{"formula": "BiCd₂Ba₄As₃", "sg": "Cm", "xc": "PBE0", "energy of mixing from Ba2CdBi2 and Ba2CdAs2 in the Cmc21 structure [meV/atom]": 7.922}